Simulation summary

PET-MAD-S 1.6 (machine-learned potential) predicts that Pb substituting for Al in HfPdAgAl (F-43m) (1 in 8) has an energy of substitution of 1.15 eV.
r2SCAN gives an Au substitutional on Cu in Ir₄Cu₃O₁₂ (Im-3) (1 in 6) an energy of substitution of 1.75 eV.
r2SCAN+D3(BJ) gives Bi substituting for Sn (site 1 of 3) in Sn5S8Se2 (P-3m1) (1 in 15) an energy of substitution of 1.38 eV.
r2SCAN predicts that Na substituting for Sr in Sr2RuAlO6 (Fm-3m) (1 in 8) (remark: not the ground state) has an energy of substitution of 4.29 eV.
PBEsol gives a Sb substitutional on Cr in tetragonal dichromium boride (1 in 16) an energy of substitution of 3.07 eV.
PET-MAD-S 1.6 (machine-learned potential) gives Br substituting for Cl in Cs2SnCl2At2 (I4/mmm) (1 in 10) an energy of substitution of 0.33 eV.
r2SCAN gives a Bi substitutional on Sn (site 6 of 6) in Si₇GeSn₆ (Imm2) (1 in 12) an energy of substitution of 1.15 eV.
PBEsol predicts that an In substitutional on Pb in Ra₂PbTeO₆ (Fm-3m) (1 in 4) (remark: doubtful) has an energy of substitution of 0.01 eV.
BLYP+D3(BJ) gives a Sn substitutional on As (next to 1 Cs, 3 K and 7 Rb) in ordered Cs₀.₅Rb₁.₅KAs (P3m1) (1 in 8) (remark: doubtful: it includes the strain energy of another functional's geometry) an energy of substitution of 1.64 eV.
SCAN+rVV10 gives a N substitutional on O in Ti₆CO₂ (P-31m) (1 in 6) (remark: doubtful: it includes the strain energy of another functional's geometry) an energy of substitution of 1.76 eV.
PBEsol predicts that a C substitutional on N in Ti₄InGeN₂ (P-6m2) (1 in 8) has an energy of substitution of 1.62 eV.
PBEsol+D3(BJ) predicts that an As substitutional on Te in CuZn₂GaTe₄ (I-42m) (1 in 20) (remark: doubtful: it includes the strain energy of another functional's geometry) has an energy of substitution of 0.67 eV.
PBEsol gives Co substituting for Cu in CuO (P42/mmc) (1 in 16) an energy of substitution of -0.41 eV.
PBEsol predicts that a Zn substitutional on Pt (4-fold site) in YPt₄Ga₂Al (R-3m) (1 in 16) has an energy of substitution of 1.56 eV.
OFR2 predicts that an In substitutional on Sn in Zr₅Pb₃Sn (P6₃/mcm) (1 in 4) (remark: doubtful: it includes the strain energy of another functional's geometry) has an energy of substitution of 0.43 eV.
WC gives P substituting for Se (6-fold site) in Rb2BaSn2Se4 (C2/m) (1 in 12) (remark: doubtful: it includes the strain energy of another functional's geometry) an energy of substitution of 1.92 eV.
r2SCAN gives P substituting for Se in YAgSSe (P21) (1 in 8) an energy of substitution of 2.27 eV.
PBEsol gives a Ga substitutional on Pt in bismuth platinate pyrochlore (1 in 8) an energy of substitution of -3.12 eV.
MACE-MPA-0 (machine-learned potential) predicts that a Cl substitutional on Cu in rhombohedral LaCuO₃ (1 in 8) has an energy of substitution of 4.03 eV.
PET-OMat-S+D3(BJ) (machine-learned potential) gives Te substituting for P (next to 4 Al) in In2Al5P3As4 (R3m) (1 in 9) an energy of substitution of 0.72 eV.
LAK gives a Si substitutional on Pt (site 2 of 2) in Ni3Ti-type TiPt₃ (1 in 24) (remark: doubtful: it includes the strain energy of another functional's geometry) an energy of substitution of 0.70 eV.
r2SCAN predicts that Fe substituting for Ni (site 4 of 4) in Ni9Sn2Sb (P4/mmm) (1 in 36) has an energy of substitution of 0.64 eV.
PBEsol predicts that a Ge substitutional on Si (next to 5 Si, 4 V and 1 W) in VW₂MoSi₈ (P4/mmm) (1 in 32) has an energy of substitution of 0.61 eV.
SCAN+rVV10 predicts that a Ba substitutional on Sr (next to 12 Al, 3 Ca and 1 Sr) in ordered Sr₀.₇₅Ca₀.₂₅Al₂ (R3m) (1 in 12) (remark: doubtful: it includes the strain energy of another functional's geometry) has an energy of substitution of 0.25 eV.